Computed values

1. Sc2Cu2Sn in Cmmm: r2SCAN volume-specific absorption cross-section σ_abs/V of a small sphere in H₂O (400–700 nm) 18 μm²/μm³, volume-specific absorption cross-section σ_abs/V of a small sphere in H₂O (700–1350 nm) 6.5 μm²/μm³
2. CaLaMg2Ni in P4/mmm: r2SCAN volume-specific absorption cross-section σ_abs/V of a small sphere in H₂O (400–700 nm) 22 μm²/μm³, volume-specific absorption cross-section σ_abs/V of a small sphere in H₂O (700–1350 nm) 7.5 μm²/μm³
3. strontium-intercalated graphite (SrC6): r2SCAN volume-specific absorption cross-section σ_abs/V of a small sphere in H₂O (400–700 nm) 62 μm²/μm³, volume-specific absorption cross-section σ_abs/V of a small sphere in H₂O (700–1350 nm) 10 μm²/μm³
4. MgRu2Sn2 in P4/mbm: r2SCAN volume-specific absorption cross-section σ_abs/V of a small sphere in H₂O (400–700 nm) 17 μm²/μm³, volume-specific absorption cross-section σ_abs/V of a small sphere in H₂O (700–1350 nm) 5.7 μm²/μm³
5. MgTi2Pd9 in P4/mmm: r2SCAN volume-specific absorption cross-section σ_abs/V of a small sphere in H₂O (400–700 nm) 9.3 μm²/μm³, volume-specific absorption cross-section σ_abs/V of a small sphere in H₂O (700–1350 nm) 2.3 μm²/μm³
6. La3Ga2Si4 in C2/m: r2SCAN volume-specific absorption cross-section σ_abs/V of a small sphere in H₂O (400–700 nm) 17 μm²/μm³, volume-specific absorption cross-section σ_abs/V of a small sphere in H₂O (700–1350 nm) 5.8 μm²/μm³
7. CaIr2Al3 in Cmcm: r2SCAN volume-specific absorption cross-section σ_abs/V of a small sphere in H₂O (400–700 nm) 26 μm²/μm³, volume-specific absorption cross-section σ_abs/V of a small sphere in H₂O (700–1350 nm) 6.8 μm²/μm³
8. Sc5Ir2Au2 in Cmce: r2SCAN volume-specific absorption cross-section σ_abs/V of a small sphere in H₂O (400–700 nm) 16 μm²/μm³, volume-specific absorption cross-section σ_abs/V of a small sphere in H₂O (700–1350 nm) 5.1 μm²/μm³
9. Zr4InN2 in Cmcm: r2SCAN volume-specific absorption cross-section σ_abs/V of a small sphere in H₂O (400–700 nm) 17 μm²/μm³, volume-specific absorption cross-section σ_abs/V of a small sphere in H₂O (700–1350 nm) 5.7 μm²/μm³
10. BaAu2Zn in Pnma: r2SCAN volume-specific absorption cross-section σ_abs/V of a small sphere in H₂O (400–700 nm) 22 μm²/μm³, volume-specific absorption cross-section σ_abs/V of a small sphere in H₂O (700–1350 nm) 6.2 μm²/μm³
11. LaMg6Ag6 in Immm: r2SCAN volume-specific absorption cross-section σ_abs/V of a small sphere in H₂O (400–700 nm) 26 μm²/μm³, volume-specific absorption cross-section σ_abs/V of a small sphere in H₂O (700–1350 nm) 2.5 μm²/μm³
12. Ta5SnB2 in I4/mcm: r2SCAN volume-specific absorption cross-section σ_abs/V of a small sphere in H₂O (400–700 nm) 14 μm²/μm³, volume-specific absorption cross-section σ_abs/V of a small sphere in H₂O (700–1350 nm) 4.3 μm²/μm³
13. Hf5S8 in R-3m: r2SCAN volume-specific absorption cross-section σ_abs/V of a small sphere in H₂O (400–700 nm) 17 μm²/μm³, volume-specific absorption cross-section σ_abs/V of a small sphere in H₂O (700–1350 nm) 14 μm²/μm³
14. SrPdZnSi2 in I-4m2: r2SCAN volume-specific absorption cross-section σ_abs/V of a small sphere in H₂O (400–700 nm) 15 μm²/μm³, volume-specific absorption cross-section σ_abs/V of a small sphere in H₂O (700–1350 nm) 11 μm²/μm³
15. Y2RhAs2 in P63/mmc: r2SCAN volume-specific absorption cross-section σ_abs/V of a small sphere in H₂O (400–700 nm) 17 μm²/μm³, volume-specific absorption cross-section σ_abs/V of a small sphere in H₂O (700–1350 nm) 9.3 μm²/μm³
16. LaAs2 in I41/amd: r2SCAN volume-specific absorption cross-section σ_abs/V of a small sphere in H₂O (400–700 nm) 16 μm²/μm³, volume-specific absorption cross-section σ_abs/V of a small sphere in H₂O (700–1350 nm) 5.2 μm²/μm³